Simulation summary

According to HSE06 hybrid DFT, an ordinary near-interface As–As bond in Al₂O₃/GaAs(001) (As-terminated substrate) (1.0 Å into the GaAs from interface 1, the upper As-terminated (001) face of GaAs against Al2O3, at a site bonded to 1 As + 2 Ga) (remark: one site in one model; this method missed its lab check) has a 75As isotropic hyperfine interaction at the main spin-bearing atom, charge state -1 of 115.6 MHz.